{"compound": "kieserite-type H₂NiSeO₅", "method": "DFT-PBE", "mean distance from the Ni site to its 6 nearest neighbours [Å]": 2.083}
{"compound": "HNiO₂", "space_group": "#12", "method": "DFT-PBEsol", "mean distance from the Ni site to its 6 nearest neighbours [Å]": 1.934}
{"compound": "CaNiCl₅", "space_group": "#15", "method": "DFT-PBEsol", "mean distance from the Ni site to its 6 nearest neighbours [Å]": 2.270}